ThCr2Si2-type YbIr2Si2; DFT-r2SCAN; net magnetic moment μ: 0.1 μ_B/atom
ZrSi2-type HfGe2; DFT-PBE; net magnetic moment μ: 0.0 μ_B/atom
YB3C3 (Pm-3n, #223); DFT-PBE; net magnetic moment μ: 0.0 μ_B/atom
Zr2Co3CuSn2 (P-4m2, #115); DFT-r2SCAN; net magnetic moment μ: 0.4 μ_B/atom
LaY3O6 (R-3m, #166); DFT-r2SCAN; net magnetic moment μ: 0.0 μ_B/atom
WCo2ZnAl4 (I4/mmm); DFT-r2SCAN; net magnetic moment μ: 0.0 μ_B/atom
Ba2Mn3As4 (P2_1/m, #11); DFT-r2SCAN; net magnetic moment μ: 0.0 μ_B/atom
BaLaMgTaO6 (F-43m, #216); DFT-r2SCAN; net magnetic moment μ: 0.0 μ_B/atom
LiVMoO6 (Immm, #71); DFT-PBE; net magnetic moment μ: 0.0 μ_B/atom
AuSi2P3 (Cc); DFT-r2SCAN; net magnetic moment μ: 0.0 μ_B/atom
Ni2ZnSe (I4/mmm); DFT-r2SCAN; net magnetic moment μ: 0.0 μ_B/atom
TeO3 (Pnna); DFT-PBE; net magnetic moment μ: 0.0 μ_B/atom
LiAlVO3 (C2, #5); DFT-r2SCAN; net magnetic moment μ: 0.0 μ_B/atom
KNiMoF6 (F-43m); DFT-r2SCAN; net magnetic moment μ: 0.6 μ_B/atom
Pb2VTcO6 (P4/mbm, #127); DFT-r2SCAN; net magnetic moment μ: 0.0 μ_B/atom
AgScSe2 (R3m); DFT-r2SCAN; net magnetic moment μ: 0.0 μ_B/atom
Sr2Cu(OH)6 (P2_1/c, #14); DFT-r2SCAN (remark: the magnetic order is undecided); net magnetic moment μ: 0.0 μ_B/atom
LaCo2B2 (I4/mmm); DFT-r2SCAN; net magnetic moment μ: 0.0 μ_B/atom
TiNbFe4 (F-43m, #216); DFT-r2SCAN; net magnetic moment μ: 1.2 μ_B/atom
NaAg2LuF8 (I422, #97); DFT-r2SCAN; net magnetic moment μ: 0.0 μ_B/atom
BaSb2O4 (Pbcn); r2SCAN+rVV10; net magnetic moment μ: 0.0 μ_B/atom
K2MnPdCl6 (P21/c); r2SCAN+U; net magnetic moment μ: 0.0 μ_B/atom
BeTiN2 (P3m1, #156); r2SCAN+rVV10; net magnetic moment μ: 0.0 μ_B/atom
Ba3VO5 (I4/mcm); DFT-PBE; net magnetic moment μ: 0.1 μ_B/atom